DFT results

At the r²SCAN level, BeZn2Te3 (Cmc21) shows a median ħω of optical transitions of 5.087 eV.
According to MACE-MPA-0 (machine-learned potential), Zr4C2PSe (P-6m2, no. 187) has a lowest Γ-point phonon frequency excluding acoustic modes (imaginary reported as negative) of 89.10 cm-1.
According to PBEsol, Rb2CaBr2I2 (I4/mmm, no. 139) (remark: without LO-TO splitting) has a highest optical phonon frequency at Γ of 229 cm-1.
According to r2SCAN-L, LuAgO2 (P63/mmc) has a CBM effective mass of 0.52 m_0.
At the r2SCAN+rVV10 level, Ge2CdBr6 (P-31m) shows an average volume per atom of 29.1 Å3/atom.
According to PBEsol, MgCd3SeTe3 (Cm, no. 8) has a vt (polycrystal) of 1.578 km/s and a Debye temperature (elastic) of 166.1 K.
According to PBEsol, MoCrSb4 (Cm, no. 8) (-1.2% biaxial strain in the (001) plane) has a mean density of states in a window of roughly ±0.4 eV centred on EF of 0.526 states/eV per atom, a largest local magnetic moment (spin contribution) of 1.641 μB, an energy relative to the unstrained structure of 3.294 meV/atom and a half-trace of the in-plane stress tensor (compression negative) of -2.305 GPa.
According to r²SCAN, CuGaF4 (P-43m, no. 215) (at 4 GPa) has a mean density of states in a window of roughly ±0.2 eV centred on EF of 1.226 states/eV per atom.
According to LDA, BaRhPb3 (I4mm) has a ΔEf of -0.43 eV/atom.
According to PBEsol+DMFT, Ni6IrPt (P4/mmm, no. 123) has a theoretical bandgap energy of 0.00 eV.
At the HSE06+D3 level, C16H12N8Se2 (P-1, no. 2) shows an average volume per atom of 10.8 Å3/atom.
At the PBEsol level, Ru3Ni3Ge2Si2 (Cm) shows a mean density of states in a window of roughly ±0.2 eV centred on EF of 0.690 states/eV per atom.
At the HSE06 level, thortveitite (scandium pyrosilicate) (at 10 GPa) shows a longest Si bond length in the first coordination shell of 1.616 Å and a ΔV/V0 of -5.225 %.
At the HSEsol level, BeCdGe2P4 (I-4, no. 82) shows a theoretical minimum vertical band gap of 1.966 eV.
At the vdW-DF-cx level, Sc3RuIr2Ga3 (P-62m) (remark: doubtful) shows a mean density of states in a window of roughly ±0.2 eV centred on EF of 0.769 states/eV per atom.
According to HSE06, CaZrSiGeO7 (P1, no. 1) has a theoretical minimum vertical band gap of 6.513 eV.